First-principles data

* amorphous SiO2 with 4.1 OH/nm², H2O adsorbed on a full inhibitor layer of octylphosphonic acid (bound by OctPO3H2 + OH* → PC8H18O3* + H2O; 4.1 per nm²), 1.45 nm² supercell: transition-state theory on rev-vdW-DF2//r²SCAN+rVV10 (remark: r2SCAN+rVV10 missed its lab check on layers' densities and losses; one patch of a glass that a learned potential made; the reference surface relaxed to a lower form; the slab has a lower form) Arrhenius activation energy Ea,des for desorption of the intact molecule, T = 250 °C 0.77 eV, log10 of the molecular desorption rate constant in s⁻¹ at 150 °C 8.2, log10 of the molecular desorption rate constant in s⁻¹ at 250 °C 10.0, log10 of the molecular desorption rate constant in s⁻¹ at 350 °C 11.2, log10 of the molecular desorption rate constant in s⁻¹ at 450 °C 12.0
* clean TiN(100) surface, reaction [C4H9S]* + TiBr4 → Br* + [C4H9S]TiBr3 at a full inhibitor layer of butanethiol (bound by BuSH → C4H9S* + ½ H2; 5.6 per nm²), less one molecule per cell,, 1.78 nm² supercell: r²SCAN+rVV10 (remark: not checked against measurements; other bonds change too; the reference layer relaxed to a lower form) overall reaction energy, separated reactants to separated products 0.90 eV
* amorphous HfO2 with 6.7 OH/nm², tetraisopropoxohafnium adsorbed, 2.39 nm² supercell: transition-state theory on HSE06-D3(BJ)//r²SCAN+rVV10 (remark: not checked against measurements; one patch of a glass that a learned potential made) Arrhenius activation energy Ea,des for desorption of the intact molecule, T = 250 °C 3.44 eV, log10 of the molecular desorption rate constant in s⁻¹ at 150 °C -17.6, log10 of the molecular desorption rate constant in s⁻¹ at 250 °C -9.7, log10 of the molecular desorption rate constant in s⁻¹ at 350 °C -4.4, log10 of the molecular desorption rate constant in s⁻¹ at 450 °C -0.6
* clean W(110), reaction MoCl5 → MoCl4* + Cl* at a full inhibitor layer of phenol (bound by phenol → C6H5O* + ½ H2; 2.7 per nm²), lateral cell area 1.48 nm², under 10 Pa of gas: transition-state theory on r²SCAN+rVV10 (remark: not checked against measurements; a higher saddle may lie on the way; other bonds change too; the inhibitors move aside, over an unknown barrier; the product can fall back, so it assumes a further step that takes 1 s; with estimated vibrations) lg(r_net / s⁻¹) per site, competing pathways excluded, T = 250 °C 0.4, lg(r_net / s⁻¹) per site, competing pathways excluded, T = 400 °C 0.5, lg(r_net / s⁻¹) per site, competing pathways excluded, T = 550 °C -1.3
* clean Mo(110), reaction [C5H14NSi]* + InCp → C5H5* + [C5H14NSi]In* (InCp = (cyclopentadienyl)indium) at a full inhibitor layer of (dimethylamino)trimethylsilane (bound by SiMe3(NMe2) → SiC5H14N* + ½ H2; 2.0 per nm²), 1.54 nm² supercell: optB88-vdW//r²SCAN+rVV10 (remark: not checked against measurements; from a constrained structure, not a true saddle) TS energy relative to separated reactants 0.64 eV, ETS − EIS, with the adsorbed state as initial state (IS) 1.15 eV
* clean Ru(0001), bis(cyclopentadienyl)dimethylhafnium adsorbed on a full inhibitor layer of bis(dimethylamino)dimethylsilane (bound by SiMe2(NMe2)2 → SiC6H17N2* + ½ H2; 1.9 per nm²), 1.57 nm² supercell: r²SCAN+rVV10 nearest molecule-to-inhibitor H-H distance 2.19 Å, Δz of the precursor's Hf from the undisturbed layer's top heavy atom, positive above it 2.3 Å, total Bader charge of the adsorbed molecule 0.00 e
* amorphous Al2O3 with 7.2 OH/nm², reaction [C6H6N]* + ZnEt2 → Et* + [C6H6N]ZnEt (ZnEt2 = diethylzinc) at a full inhibitor layer of aniline (bound by aniline + OH* → C6H6N* + H2O; 4.5 per nm²), 1.11 nm² supercell: r²SCAN+rVV10 (remark: one patch of a glass that a learned potential made; the slab has a lower form) transition-state Zn–N distance (reacting atoms) 2.09 Å, transition-state C–Al distance (reacting atoms) 2.25 Å, transition-state Zn–C distance (reacting atoms) 2.08 Å, transition-state N–Al distance (reacting atoms) 2.01 Å
* amorphous InGaZnO4 with 6.9 OH/nm², reaction MoOCl4 → MoOCl3* + Cl*, 1.16 nm² supercell: optB88-vdW//r²SCAN+rVV10 (remark: r2SCAN+rVV10 missed its lab check on barriers; a higher saddle may lie on the way; includes a rearrangement of the surface; one patch of a glass that a learned potential made; other bonds change too; the adsorbed molecule has a nearly broken bond; the slab has a lower form) ETS − EIS, with the adsorbed state as initial state (IS) 0.28 eV
* amorphous MoO3 with 4.1 × 10¹⁴ OH/cm² (model of Mo native oxide), reaction O-H* + Ru(PhEt)(Et-chd) → O-Ru(PhEt)(Et-chd·H)* (Ru(PhEt)(Et-chd) = (1-ethyl-1,4-cyclohexadiene)(ethylbenzene)ruthenium), 1.46 nm² supercell: r²SCAN+rVV10 (remark: not checked against measurements; one patch of a glass that a learned potential made) energy change from isolated reactants to adsorbed products, surface annealed -1.80 eV
* Cu2O(100) with 5.6 bridging OH per nm² (a model of copper's native oxide), carrying the product of O-H* + Ru(EtCp)(NC4H4) → O-Ru(EtCp)* + pyrrole, reaction Ru(EtCp)* + H2 → RuH* + EtCpH, 1.43 nm² cell, gas at 10 Pa: transition-state theory on rev-vdW-DF2//r²SCAN+rVV10 (remark: not checked against measurements; a spin crossing wasn't calculated; the precursor's own reaction is doubtful; with estimated vibrations) log10 of the rate constant from the adsorbed state in s⁻¹ at 250 °C 1.3
* CoSi2(111) (bare, Si-Co-Si termination), HfCl4 adsorbed on a full inhibitor layer of (dimethylamino)trimethylsilane (bound by SiMe3(NMe2) → SiC5H14N* + H*; 2.7 per nm²), 1.10 nm² supercell: transition-state theory on optB88-vdW//r²SCAN+rVV10 (remark: not checked against measurements; with estimated vibrations) log10 of the molecular desorption rate constant in s⁻¹ at 150 °C 11.9, log10 of the molecular desorption rate constant in s⁻¹ at 250 °C 12.8
* clean Cu(111), reaction [C2H3O2]* + HfI4 → I* + [C2H3O2]HfI3* at a full inhibitor layer of acetic acid (bound by AcOH → C2H3O2* + ½ H2; 6.7 per nm²), less one molecule per cell,, lateral cell area 1.48 nm², under 10 Pa of gas: transition-state theory on r²SCAN+rVV10 (remark: not checked against measurements; from a constrained structure, not a true saddle; the top may be a constrained point on the way into the layer; with estimated vibrations) log10 A (s⁻¹), reaction from the adsorbed state, 250 °C 13.1, log10 of the rate constant from the adsorbed state in s⁻¹ at 250 °C 7.8
* Ru(0001) (bare) vs. amorphous HfO2 (bare), initial uptake of (1-ethyl-1,4-cyclohexadiene)(ethylbenzene)ruthenium with no inhibitor, precursor pressure at the surface 10 Pa: transition-state theory on rev-vdW-DF2//r²SCAN+rVV10 (no better than guessing on published processes) (remark: this method missed its lab check on sticking probabilities; first steps on ideal surfaces, not a film's selectivity; one patch of a glass that a learned potential made; this approach missed its lab check on selectivity; uptake on Ru(0001) may be too high; uptake on bare HfO2 is rough) log10 uptake-rate selectivity of Ru(0001) over bare HfO2 at 250 °C 6.5, log10 uptake-rate selectivity of Ru(0001) over bare HfO2 at 350 °C 6.0
* hydroxylated monoclinic ZrO2(-111), with 4.5 bridging OH per nm², carrying the product of O-H* + MoO2(acac)2 → O-MoO2(acac)* + Hacac, reaction MoO2(acac)* + H2 → (MoO2(acac)·H2)* (with its H-H bond parted), lateral cell area 1.33 nm², under 10 Pa of gas: transition-state theory on rev-vdW-DF2//r²SCAN+rVV10 (remark: not checked against measurements; a lower path may exist; with estimated vibrations) log10 of the rate constant from the adsorbed state in s⁻¹ at 250 °C -6.1
* OH-terminated disordered RuO2 layer on Ru(0001) at 3.8 OH/nm², modelling native ruthenium oxide, bis(ethylcyclopentadienyl)ruthenium adsorbed, 1.57 nm² supercell: transition-state theory on r²SCAN+rVV10 (remark: not checked against measurements; one patch of a glass that a learned potential made) Arrhenius activation energy Ea,des for desorption of the intact molecule, T = 250 °C 1.18 eV, log10 of the prefactor of molecular desorption in s⁻¹ at 250 °C 17.4, log10 of the molecular desorption rate constant in s⁻¹ at 150 °C 3.3, log10 of the molecular desorption rate constant in s⁻¹ at 250 °C 6.0, log10 of the molecular desorption rate constant in s⁻¹ at 350 °C 7.8, log10 of the molecular desorption rate constant in s⁻¹ at 450 °C 9.1
* uncovered cubic TaN(100) in a distorted form, HfCl4 adsorbed on a full inhibitor layer of pyridine (bound by pyridine → C5H4N* + ½ H2; 5.2 per nm²), less one molecule per cell,, 1.54 nm² supercell: transition-state theory on rev-vdW-DF2//r²SCAN+rVV10 (remark: not checked against measurements; its electronic state is in doubt; the ideal slab's distortion is peculiar to this cell; with estimated vibrations) Arrhenius activation energy Ea,des for desorption of the intact molecule, T = 250 °C 1.62 eV, log10 of the molecular desorption rate constant in s⁻¹ at 150 °C -1.4, log10 of the molecular desorption rate constant in s⁻¹ at 250 °C 2.3, log10 of the molecular desorption rate constant in s⁻¹ at 350 °C 4.8